Formula	Symmetry	System	Functional	Remark	Result
BaAuGe	P63/mmc	Zn substituting for Au, 1 in 8	PBEsol	-	substitution energy 0.41 eV
Hf4Zr4MoW3Ir4	P-43m	-	LDA	-	volume 16.9 Å³/atom
Y-Pt-Pd-In compound YPtPdIn	P6₃mc	Ti_Y, 1 out of 8	r2SCAN+SOC	doubtful: it includes the strain energy of another functional's geometry	substitution energy 1.76 eV
PtPd₅As (platinum palladium arsenide)	P4/mmm	-	SOGGA	-	density of states within about 0.4 eV of the Fermi level 0.890 states/eV per atom
ScZn₃InO₆ (scandium zinc indium oxide)	R3m	Au_Zn (site 3 of 3), 1 out of 9	SevenNet-l3i5 (machine-learned potential)	-	substitution energy 3.98 eV
Mg₂Ni₃As (magnesium nickel arsenide)	P6₃/mmc	-	PET-OMat-S (machine-learned potential)	-	elastic constant C44 41.10 GPa; Poisson's ratio (Hill average) 0.295; longitudinal speed of sound in a polycrystal 5.538 km/s; transverse speed of sound in a polycrystal 2.987 km/s; elastic Debye temperature 414.0 K
Nb-Ru compound Nb₄Ru	C2/m	(100) face, 12.9-Å-thick slab	r2SCAN+SOC	-	calculated band gap 0.00 eV
ordered GaP₀.₂Sb₀.₈	Imm2	-	PBEsol	-	formation energy -0.15 eV/atom
GaBAs₂	P3m1	neutral B_Ga (site 1 of 3), supercell of 48 atoms	HISS+SOC	-	calculated widest gap near the Fermi level 1.155 eV; calculated gap between filled and empty levels 1.155 eV
Ti₄ZnN₂ (titanium zinc nitride)	Cmcm	-	HSE06	-	density of states within about 0.4 eV of the Fermi level 0.316 states/eV per atom
Ag-Cu compound Ag₄Cu₅	-	(001)-oriented slab, thickness ≈ 12 Å, indexed as {531} in the underlying cubic cell	PBEsol	-	work function 4.25 eV
Bi₂Sc₆SbSe₃	C2/m	-	PET-MAD-S 1.6 (machine-learned potential)	-	shear modulus (Hill average) 40.83 GPa; Young's modulus (Hill average) 101.3 GPa; highest zone-centre vibration of the computed cell 216.5 cm⁻¹; energy of mixing from Sc2BiSe and Sc2SbSe in the R-3m structure 4.854 meV/atom; Poisson's ratio (Hill average) 0.240; longitudinal speed of sound in a polycrystal 4.383 km/s
FeCoTe₄ (iron cobalt telluride)	P2/m	two-dimensional (2D) nanosheet, layer count 1	rVV10	doubtful	spin polarisation near the Fermi level -39.05 %
Co2Al5	P63/mmc	Mo substituting for Al (next to 6 Al and 6 Co), 1 in 20	WC	-	density of states within about 0.4 eV of the Fermi level 0.380 states/eV per atom
Zr₅Si₃ (zirconium silicide)	Fmmm	Ga_Si (9-fold site), 1 out of 12	r2SCAN	-	substitution energy 0.89 eV
Pt₃Nb₂S₈Se₂	P3̄m1	neutral V_Pt (next to 6 Se), supercell of 45 atoms	rVV10	-	mean outward shift of the defect site's first shell of neighbours -0.232 Å; largest shift of a host atom 0.580 Å
Ba₂RuAlO₆ (barium ruthenium aluminum oxide)	R3̄m	neutral Ru_Al (site 2 of 2), 40 atoms per supercell, pure elements as reference	rev-vdW-DF2	not the ground state; doubtful: it includes the strain energy of another functional's geometry	formation energy 4.71 eV
Hf₂GaC (hafnium gallium carbide)	P6₃/mmc	Zn_Ga, 1 out of 8	MACE-MPA-0 (machine-learned potential)	-	substitution energy 0.58 eV
Ca-Au-Sn compound Ca₃Au₉Sn₂	C2/m	-	r2SCAN+SOC	-	density of states within about 0.4 eV of the Fermi level 0.361 states/eV per atom
La-Y-Al compound LaY₅Al₄	P4/mmm	(110) face, 10.0-Å-thick slab	BEEF-vdW	-	work function 3.47 eV
NaCdAs (sodium cadmium arsenide)	Pnma	-	HISS	-	calculated smallest direct gap 0.561 eV
Mo₄SSe₄Te₃	Cm	neutral Mo_Te (site 1 of 3), 24 atoms per supercell, pure elements as reference	BEEF-vdW	doubtful: it includes the strain energy of another functional's geometry	formation energy 3.67 eV
NbWS3Se	P21/m	sheet, 1 layer	HSE06+D3(BJ)	doubtful	work function 6.08 eV
K2HF	R-3m	-	HSE06	-	calculated band gap 4.68 eV
TiRuO₃ (titanium ruthenium oxide)	P2₁/m	(110) face, 10.8-Å-thick slab	SOGGA	-	calculated band gap 0.45 eV
Ba2AgCu	R3m	(11-20) surface, 4.6 Å film	AM05	-	surface energy 0.67 J/m2
(112̄0) Bi₂Sb₂Te₃ surface	R3̄m	8.7-Å-thick slab	r2SCAN	-	surface energy 0.34 J/m2
ordered As₂Te₁.₅S₁.₅	Cm	-	rev-vdW-DF2	-	energy of mixing from As2Te3 and As2S3 in the C2/m structure 18.56 meV/atom
Ta-V-Cr-Ga compound Ta₅VCrGa	Pmm2	-	PBEsol	-	bulk modulus 197 GPa
RbAuSe (rubidium gold selenide)	Cmcm	(100) face, 10.1-Å-thick slab	LDA	-	ionization energy 4.07 eV
ordered Sn₀.₃₇₅Ge₀.₂₅Si₀.₃₇₅	P3m1	-	PBEsol	-	density of states within about 0.4 eV of the Fermi level 0.185 states/eV per atom
PbSnTe₂ (lead tin telluride)	Pmma	neutral Pb_Te (next to 4 Pb and 2 Sn), supercell of 32 atoms	r2SCAN	-	density of states within about 0.4 eV of the Fermi level 0.248 states/eV per atom